tantalum trialuminide in P6₃/mmc was studied in DFT (r2SCAN), where its ΔH_f equals -0.17 eV per atom. As measured, TaAl3 (I4/mmm) has a formation enthalpy of -95.3 kJ/mol (298 K, Knudsen effusion mass spectrometry).